## Ruddlesden–Popper Ti<sub>3</sub>La<sub>2</sub>Na<sub>2</sub>O<sub>10</sub>, +3% isotropic strain within the (001) plane
DFT-PBEsol results
computed band gap: 1.86 eV
experiment: unstrained Ti3La2Na2O10 (I4/mmm): band gap 3.5 eV (powder)

## ordered Al<sub>0.5</sub>In<sub>0.5</sub>N (R-3m)
WC results
computed band gap: 1.44 eV
experiment: Al0.5In0.5N (alloy, wurtzite, P63mc): optical gap 2.56 eV (film, sputtered on sapphire, degenerate n-type 10^20-10^21 cm-3, Burstein-Moss shifted)

## GaSc<sub>3</sub>O<sub>6</sub> (R3)
DFT-PBE results
computed band gap: 4.26 eV

## ordered Ge<sub>0.375</sub>Si<sub>0.625</sub> (Cmm2), uniaxial strain ε = +0.8% along [010]
DFT-r2SCAN results
computed band gap: 0.60 eV